{"compound": "trigonal Mg2Ga2S5", "space_group": "No. 164", "method": "Boltzmann equation in r2SCAN+rVV10", "Wigner coherence term as a fraction of the total lattice thermal conductivity at 300 K (r2SCAN, Boltzmann transport) [%]": 1.84, "ratio of largest to smallest principal lattice thermal conductivity at 300 K from the phonon Boltzmann equation at the r²SCAN level": 9.48, "minimum principal component of κph(300 K) from the BTE at the r²SCAN level [W m-1 K-1]": 1.49, "r2SCAN Boltzmann-equation mean phonon linewidth relative to frequency at 300 K [%]": 1.35, "⟨κ_latt⟩ at 300 K (r2SCAN, plus dispersion for layers and chains) [W m-1 K-1]": 9.94}
{"compound": "chalcopyrite MgSnAs2", "method": "Boltzmann equation in r2SCAN+rVV10", "Wigner coherence term as a fraction of the total lattice thermal conductivity at 300 K (r2SCAN, Boltzmann transport) [%]": 0.93, "ratio of largest to smallest principal lattice thermal conductivity at 300 K from the phonon Boltzmann equation at the r²SCAN level": 1.04, "minimum principal component of κph(300 K) from the BTE at the r²SCAN level [W m-1 K-1]": 12.90, "r2SCAN Boltzmann-equation mean phonon linewidth relative to frequency at 300 K [%]": 0.77, "orientation-averaged phonon thermal conductivity at 300 K from r²SCAN Boltzmann transport calculations [W m-1 K-1]": 13.07}